Calculated properties

ε-Cu₃Sn (space group Pmmn, no. 59) ((010) biaxial strain, ε∥ = -3.6%, ε⊥ = 0) was studied in r²SCAN, where its mean nearest-neighbour (NN) spacing equals 2.556 Å, its shortest Sn nearest-neighbour distance equals 2.622 Å and its maximum first-shell Sn–neighbour separation r_max equals 2.743 Å.